Computed values

formula & system & theory & remark & density of states N(E) averaged over approximately E$_{F}$ ± 0.2 eV [states/eV per atom] \\
\hline
SrLa$_{5}$Ag$_{6}$ & (010)-cut slab, ~8 Å thick ({110} of the parent cubic lattice), outermost Ag replaced by Mg & DFT-HSE06 & doubtful & 0.972 \\